Calculated properties

Crystal, Space group, Method, Remark, Enthalpy of formation [eV/atom]
ordered W0.5Mo0.5GeSi, "Amm2, orthorhombic", PET-OMAD-S (machine-learned potential), -, -0.31
Mg3Eu4Ga2Sn3, "P63/mmc, hexagonal", PBE+U, -, -0.34
LiScFe2O4, "P4/mmm, tetragonal", PBE, -, -1.83
NaLiAs2Se4, Cm, PBEsol+D3, doubtful: it includes the strain energy of another functional's geometry, -0.57
CdMg2O3, "P3m1, trigonal", PBEsol, -, -2.09
Sc5AlN6, "P31m, trigonal", LDA, doubtful: it includes the strain energy of another functional's geometry, -2.02
ordered Zr0.75Ti0.25Se2, "Pmm2, orthorhombic", PBEsol, doubtful: it includes the strain energy of another functional's geometry, -1.01
WTaSe2Te2, P-6m2, PBE+D3(BJ), -, -0.37
half-Heusler TiPtGe, -, LDA, -, -0.87
CsAsI4, "Cmmm, orthorhombic", LDA, doubtful: it includes the strain energy of another functional's geometry, -0.85
Ga5P2Bi3, "Imm2, orthorhombic", PET-OMAD-S (machine-learned potential), -, -0.06
SrSiP2, "P3m1, trigonal", rVV10, -, -0.20
HfSi2O6, "C222, orthorhombic", PBEsol, -, -3.05
Eu2Ir6Rh6P7, P-3, PBE+U, -, -0.71
ordered PbZr0.5Ti0.5O3, "Pmm2, orthorhombic", PBE, doubtful: it includes the strain energy of another functional's geometry, -2.37
W3TaS2Se6, P3m1, PBE, doubtful: it includes the strain energy of another functional's geometry, -0.65
Ge3SSeTe, Cm, PET-MAD-S 1.6 (machine-learned potential), -, -0.12
In2GaN2Sb, "P3m1, trigonal", r2SCAN+rVV10, doubtful: it includes the strain energy of another functional's geometry, -0.14
B2NP, "P-6m2, hexagonal", LDA+SOC, -, 0.09
TiSiC2, "R3m, rhombohedral", r2SCAN, doubtful: it includes the strain energy of another functional's geometry, -0.23
GaBSb2, Cm, PBE, -, 0.50
ordered CsAuBr2.5Cl0.5, "Fmm2, orthorhombic", PBE, -, -1.01
InGaS3, "R3c, rhombohedral", SevenNet-0 (machine-learned potential), -, -0.48
MgSiSb2, "R-3m, rhombohedral", PET-OMAD-S (machine-learned potential), -, 0.02